Formula; Space group; Method; Result
ErRh3Ge7; R-3c; DFT-r2SCAN; lowest formation energy of an A_B + B_A antisite defect pair 2.06 eV
RbKCO3; C2/c; DFT-r2SCAN; "energy of the self-trapped hole level above the valence band maximum 1.86 eV; hole self-trapping energy 0.85 eV"
Hg4CdS5; I-4m2; r²SCAN+rVV10; atomic volume 25.5 Å³/atom
Hf2C; P-3m1; DFT-r2SCAN; formation enthalpy -0.73 eV/atom